HSE06 ΔSCF on r2SCAN+rVV10 geometries predicts that a C atom (bonded to O and Co, and to O of the surface) of intact adsorbed dicobalt hexacarbonyl tert-butylacetylene on clean monoclinic HfO₂(1̄11) slab (coverage 0.76 per nm²) (remark: its lab check passed, but had no case like this; at best metastable, as a reacted form is lower; less sure, as electrons probably drifted into a level that the hole pulls down) has an EB(C 1s) (adsorbate-free surface E_vac = 0, calibrated to one experimental line) of 292.57 eV.
r²SCAN gives diffusion of the pair of substitutional Al and a vacancy on Si sites along the (112)[1-10] symmetric tilt grain boundary in C11b MoSi2 (remark: not checked against measurements) an E_segr vs the same defect in bulk MoSi₂ (<0 = bound) of -1.80 eV.
r2SCAN+rVV10 gives an F atom (bonded to Si of the surface) of reacted WF6 (split into F5W (on N) and F (on Si)) on amorphous Si₃N₄ slab with 4.3 F/nm² and 4.3 NH/nm² on its surface (coverage 0.86 per nm²) (remark: one small patch, and a learned potential made the glass; the surface is metastable, as it has a lower form; other products may be lower) a F(adsorbate)-Si(surface) bond distance of 1.60 Å and a z − z(top heavy atom of the adsorbate-free surface) of -0.5 Å.
HSE06-D3(BJ)//r2SCAN+rVV10 predicts that the etch step (*Ge)GeH3 + H(g) → *Ge• + GeH4(g) (H• breaking the last Ge-Ge back bond; once the site has reacted with 2 H2) on mono-H-terminated Ge(110), one H per top-layer Ge (1.36 nm² cell) (remark: this method missed its lab check on barriers; no saddle was found; semilocal DFT tends to lower or remove radicals' barriers) has an overall energy barrier, desorption included (largest energy rise from any state to any later state) of 0.37 eV.
r²SCAN gives an O vacancy with added H near the interface of HfO2/SiO2 on Si(001) (0.1 Å into the amorphous SiO2 from interface 1, the upper (001) face of Si against SiO2) (remark: one site in one model; a metastable level in HSE06; the same calculation in HSE06 missed its lab check) a +1/0 trap level above the silicon valence band edge of 0.63 eV and a 0/-1 trap level above the silicon valence band edge of 0.54 eV.
r2SCAN+rVV10 gives a free-standing (100) film of 6 cation layers cut from polar orthorhombic (Pca21) ZrO2 (polar axis c, 1×2 cell, bare, doped with 1 Ge for Zr per 51 Å² cell, dopants in the middle layers) (remark: not checked against measurements; includes the doped film's leaving its phase) an average bond-vector change from doping in the 1-from-surface cation layer, both-face mean of 0.21 Å, an average bond-vector change from doping in the 2-from-surface cation layer, both-face mean of 0.36 Å and an average bond-vector change from doping in the 3-from-surface cation layer, both-face mean of 0.41 Å.
r2SCAN ΔSCF on r2SCAN+rVV10 geometries gives a C atom (in C4H12O4Ti; bonded to 3 H and O; one of 4 alike) of reacted Ti(OMe)4 (turned into C4H12ClO4Ti (with Cl from the slab, on Si)) on Cl–Si(100)(2×1) with one Si–Cl bond per dimer atom (coverage 0.85 per nm²) (remark: not checked against measurements; other products may be lower) a core-level C 1s binding-energy shift (relative to C bonded to 3 H and O in gaseous Ti(OMe)4) of -0.09 eV, an initial-state part of the C 1s shift (relative to C bonded to 3 H and O in gaseous Ti(OMe)4) of 1.07 eV and a final-state (screening) part of the C 1s shift (relative to C bonded to 3 H and O in gaseous Ti(OMe)4) of -1.16 eV.
PBE0-D3(BJ)//ωB97X-D3(BJ) gives the reactant complex of the gas-phase abstraction IrH(PF3)4 + H → Ir(PF3)4 + H2 (doublet) (remark: not checked against measurements; strong spin-orbit coupling is left out) a relative enthalpy ΔH at 298 K (isolated reactants taken as zero) of -0.5 kJ/mol.
ωB97M-V//ωB97X-D3(BJ) predicts that the gas-phase protolysis Ta((CH3)3CN)(N(CH3)2)3 + (CH3)2NNH2 → Ta(CH3N(CH3)NH)((CH3)3CN)(N(CH3)2)2 + HN(CH3)2 has an Eckart κ(T) for the highest transition state at T = 100 °C of 2.6, an Eckart κ(T) for the highest transition state at T = 200 °C of 1.8, an Eckart κ(T) for the highest transition state at T = 300 °C of 1.5 and an Eckart κ(T) for the highest transition state at T = 400 °C of 1.4.
r2SCAN with semicore states predicts that a Ga atom (bonded to 4 O at 1.80 to 1.88 Å) in non-crystalline In–Ga–Zn oxide with [In]:[Ga]:[Zn] = 1:4:1 (defect-free, quenched sample 6) (remark: such values missed their lab check; a learned potential made the glass) has a C_Q(⁷¹Ga) of -19.7 MHz.
HSE predicts that the fluorine-fluorine pair (F_O–F_O) in theta-alumina (in its lowest form at each charge) (remark: not checked against measurements) has a P_min (q = 0), lowest principal value of the elastic dipole tensor Pij (P > 0 for expansion) of 3.6 eV, an intermediate eigenvalue of the elastic dipole tensor in charge state 0 (positive for lattice expansion) of 8.8 eV and a largest eigenvalue of the defect force-dipole tensor at charge 0 (positive when the defect expands the lattice) of 11.2 eV.
r²SCAN predicts that Hf on Al's site in Ti2AlC (P63/mmc) (remark: not checked against measurements) has a heat of solution of hafnium (references: bulk Hf and bulk Al) of 1.36 eV.
r²SCAN predicts that an In atom (bonded to 6 O; 3.84 Å from the defect) at interstitial H (charge +1; as a hydroxyl; nearest metals In at 2.5 Å, Zn at 2.6 Å, In at 2.6 Å, Zn at 2.7 Å and Zn at 2.8 Å) in amorphous In-Ga-Zn oxide (In:Ga:Zn = 2:1:3) (remark: not checked against measurements; a learned potential made the glass; without the cell's charged background, about 0.2 eV higher per unit of positive charge; with the core hole its sign may differ) has an initial-state In 1s core-level shift (CLS) from the mean In binding energy in the defect-free film of 0.20 eV and an initial-state contribution to the In 1s binding energy shift, referenced to the same atom with no defect present of 0.07 eV.
DFT-LDA predicts that antipolar orthorhombic Pbca ZrO₂ with cation fractions of 3.12% lanthanum and 3.12% vanadium (stress-free, one quasi-random Zr30LaVO64 cell) (remark: not checked against measurements) has an energy referenced to the polar Pca21 structure of -11.8 meV per formula unit.
PBEsol on HSE06 geometries gives the magnesium-tantalum pair (Mg_Zr–Ta_Zr) in m-zirconia (charge 0, spin 1/2, about C1 symmetry, nucleus: Ta with 7 O at 1.87 to 2.29 Å, part of the defect, 4.26 Å from the atom with the most spin) (remark: transition-metal guests' couplings missed their lab check; this charge is never the stable one; the isotropic part lacks core polarization) an anisotropic hf constant b(¹⁸¹Ta) (defined by A∥ = a + 2b) of -0.12 MHz.
r2SCAN molecular dynamics predicts that one impact of a neutral 35 eV Ar atom on Si0.5Ge0.5(100)-(2×1), with one Cl on each dimer atom (incident along the normal, aimed at a point 0.1 Å from the middle of the widest gap between the top atoms, on a line that passes 1.85 Å from Ge 1.2 Å below the top and 0.23 Å from Ge 2.5 Å below the top, slab at 0 K, depths below the host's highest atom, negative above it) (remark: the slab is thin for this impact; one trajectory, not a mean) has a depth coordinate of the projectile at time 31.3 fs of -0.66 Å, a depth coordinate of the projectile at time 36.4 fs of -0.01 Å, a depth coordinate of the projectile at time 48.8 fs of 1.22 Å, a depth coordinate of the projectile at time 51.6 fs of 1.29 Å, a depth coordinate of the projectile at time 108.8 fs of -0.58 Å and a depth coordinate of the projectile at time 180.2 fs of -3.11 Å.
PBE0-D4//rev-vdW-DF2 predicts that solid Fe(C14H16) (C14H16 has SMILES CC(CCc1ccc[cH-]1)c1ccc[cH-]1) (molecular crystal, space group P21/c, 4 formula units per primitive cell) (remark: the same calculation in rev-vdW-DF2 missed its lab check on differences between like compounds; melting and decomposition are ignored; this method overstates metal-organics' vapor pressures, on average over tenfold) has a decimal logarithm of the saturated vapour pressure in Pa at 25 °C of 1.3, a decimal logarithm of the saturated vapour pressure in Pa at 75 °C of 3.4, a decimal logarithm of the saturated vapour pressure in Pa at 125 °C of 4.9 and a subl. temp. (VP = 1 mmHg) of 316 K.
HSE gives As on Si's site next to Zr on Si's site in α-quartz SiO2 (P3221) (in its lowest form at each charge) (remark: not checked against measurements) a lowest eigenvalue of the elastic dipole tensor in charge state +1, with the Fermi level at the VBM (positive for lattice expansion) of -2.7 eV, an intermediate principal component of the defect elastic dipole in charge state +1, Fermi energy at the valence-band maximum, positive for a defect that expands the host of 3.6 eV and a P_max(q = +1, EF = E_VBM), largest eigenvalue of the elastic dipole tensor (positive = expansion) of 9.0 eV.
r²SCAN predicts that an interstitial Ti in organosilicate glass (SiCOH) with a methyl-to-Si ratio of 1 (charge 0, mean over cells) (remark: the glass is a bond-switching model) has a Bader net charge qB of Ti at the initial site of the migration path of 1.87 e, a net spin moment at the initial site of the migration path of 0.7 μB, a shortest interatomic distance to Ti in the initial state of migration of 1.79 Å and a deformation energy of the glass, initial site of the hop of 11.75 eV.
r²SCAN gives the phosphorus-gallium pair (P_N–Gaᵢ) in wurtzite gallium nitride (in its lowest form at each charge) (remark: not checked against measurements) a lowest eigenvalue of the elastic dipole tensor in charge state +1, with the Fermi level at the VBM (positive for lattice expansion) of 29.0 eV, an intermediate principal component of the defect elastic dipole in charge state +1, Fermi energy at the valence-band maximum, positive for a defect that expands the host of 38.5 eV and a P_max(q = +1, EF = E_VBM), largest eigenvalue of the elastic dipole tensor (positive = expansion) of 53.7 eV.
DD-r2SCAN predicts that an oxygen vacancy defect in hexagonal germanium dioxide (net spin 0 μB at charge +2 and 1 μB at charge +1) (remark: one charge is never the lowest (negative U); one vibration describes it poorly; an unsure charge correction; such barriers missed their lab check, and real ones can be far lower) has a classical thermal barrier for hole capture from the 1D configuration-coordinate model, starting charge state +1 of 1.16 eV.
r2SCAN+rVV10 predicts that a 5-atom Mn cluster on the bare MgO(100) surface (lowest heaped or upright form) has a closest Mn···Mn contact within the cluster of 2.61 Å, a min. distance to a surface oxygen atom of 2.05 Å, a qB(cluster) of -0.06 e, a Hirshfeld-partitioned net spin moment on the supported cluster of 14.2 μB and a binding energy of the cluster to the surface, relative to the free cluster in the same frozen geometry (positive if bound) of 3.79 eV.
G0W0@ωB97X-D3(BJ)//ωB97X-D3(BJ) gives gaseous SrS (name: strontium monosulfide) a binding energy of occupied level 1, counted from the highest, with levels of like energy grouped of 6.2 eV.
r2SCAN with semicore states predicts that an O atom (bonded to 3 In and 1 Zn at 2.05 to 2.30 Å) in amorphous In-Zn mixed oxide with a molar In-to-Zn ratio of 5:1 (defect-free, quenched sample 7) (remark: such values missed their lab check; a learned potential made the glass) has a ¹⁷O quadrupolar coupling constant C_Q of -3.73 MHz.
PBE0-D3(BJ)/SMD//B3LYP-D4 with 12 explicit outer waters predicts that the aqueous half-reaction [WO2Cl(OH)2(H2O)]⁻ + H⁺ + e⁻ ⇌ [WOCl(OH)3(H2O)]⁻ (remark: the method's mean absolute error on like measurements is 0.19 V) has a standard electrode potential vs SHE of -0.44 V.
GGA-PBEsol predicts that one Co adatom on strained Rh(111) (εxx = εyy = +1.5%) (remark: the same calculation in r2SCAN+rVV10 missed its lab check on metal adatoms) has an adsorption energy relative to the free atom (negative = bound) of -4.494 eV.
r2SCAN+rVV10 predicts that a surface Ru atom (bonded to H and 9 Ru; 1.2 Å below the adsorbate-free surface's top heavy atom; one of 2 alike) beside intact adsorbed Hf(NEtMe)4 on Ru(0001) surface with a 1/4 ML p(2×2) oxygen adlayer in hcp hollow sites (coverage 0.57 per nm²) has a d(Ru–H) of 1.94 Å, a minimum bond distance r_min(Ru–Ru) of 2.56 Å and a longest Ru-Ru bond distance of 2.75 Å.
rev-vdW-DF2 on r2SCAN+rVV10 geometries predicts that the reaction C-C + HBr → C-Br + H-C of one molecule with one C-C bond in hydrogenated amorphous carbon (a-C:H) with 36% H (modelled as C96H54) (at one 1.58 Å bond picked for a low transition state, with the attacked C bonded to 1 H and 2 C, and the leaving C to 4 C at angles of 91°, 113° and 133° to the bond) (remark: not checked against measurements; the glass is a bond-switching model) has an E(pre-reaction complex) − E(empty glass) − E(free molecule) of -0.50 eV.
r²SCAN gives Cl bound to the Ti vacancy in AlTi₂N (No. 194) (remark: not checked against measurements) a log10 of the vacancy-to-host-atom ratio at which half of the chlorine is trapped at 100 °C of -35.8, a log10 of the vacancy-to-host-atom ratio at which half of the chlorine is trapped at 400 °C of -20.4 and a log10 of the vacancy-to-host-atom ratio at which half of the chlorine is trapped at 800 °C of -13.3.
harmonic transition-state theory on RPBE//rev-vdW-DF2 gives the reaction TaCp(NH)(CO)2* → TaCp(CO)2* + NH* on N-terminated ε-TaN(10-11) (remark: a pose with a barely broken bond is lower; the barrier may be far too high, as the path may not begin at the reactant's lowest pose; only an estimate, as no saddle converged) a common logarithm of the rate constant of the back reaction in s⁻¹ per site, at 300 °C and unit coverages of 2.1.
HSE06 on r2SCAN+rVV10 geometries gives polar orthorhombic (Pca21) HfO2 with N on 1.56% of the anion sites and H on 1.56% of the anion sites (stress-free, Hf32O62NH cell, uniform polarization reversal through the tetragonal structure) a calculated bandgap (at the transition state) of 5.73 eV.
r2SCAN with HSE06 band edges predicts that a niobium-for-magnesium substitution in ordered Mg₀.₁₂₅Zn₀.₈₇₅Se (No. 216) (an ordered alloy, in the growth that favours it most, with chemical potentials relative to the elements of -0.35 eV for Nb and -1.41 eV for Mg) (remark: an unsure finite-size correction; not checked against measurements) has a formation energy (charge +3, Fermi level at VBM) of -0.66 eV.